First-principles data

Within MACE-MPA-0 (machine-learned potential), a Se-for-Cl substitution (6-fold site) in MgAg6Cl8 (I4/mmm, tetragonal) (1 in 16) is found to have a substitution energy E_sub of 1.06 eV.
Within PET-OMat-S+D3(BJ) (machine-learned potential), a Pb-for-In substitution in ScInSi2O7 (C2, monoclinic) (1 in 4) is found to have a substitution energy E_sub of 1.99 eV.